Simulation summary

* I adatom on free-standing monolayer h-BN: HSE06 (remark: such values missed their lab check) transition level above valence band (+1/0) -0.35 eV, transition level relative to the vacuum level (+1/0) -6.92 eV, transition level above valence band (0/-1) 2.78 eV, transition level relative to the vacuum level (0/-1) -3.79 eV
* SH occupying one selenium site in suspended monolayer InSe: rev-vdW-DF2 (remark: a shallow level, mostly set by the cell's size; depends on the cell's size; one charge is never the lowest in HSE06 (negative U); such values missed their lab check) transition level above valence band (+1/0) 1.54 eV, transition level below conduction band (+1/0) -0.08 eV, transition level relative to the vacuum level (+1/0) -4.62 eV
* InGaZnO<sub>4</sub> [P2/m], In vacancy next to a Li-on-Zn substitution (V<sub>In</sub>–Li<sub>Zn</sub>), cation-ordered structure, In site coordinated by 6 O, average distance 2.19 Å, total magnetic moment 3 μB for q = +1 and 2 μB for q = 0: HSE06 (remark: the same atoms are lower as another defect) transition level above valence band (+1/0) 0.38 eV, transition level below conduction band (+1/0) 2.64 eV
* Sn-site S in free-standing 1T-SnS<sub>2</sub> single layer: r²SCAN+rVV10 (remark: such values missed their lab check) transition level above valence band (0/-1) 2.04 eV, transition level below conduction band (0/-1) -0.08 eV, transition level relative to the vacuum level (0/-1) -5.08 eV, transition level above valence band (-1/-2) 2.56 eV, transition level below conduction band (-1/-2) -0.61 eV, transition level relative to the vacuum level (-1/-2) -4.55 eV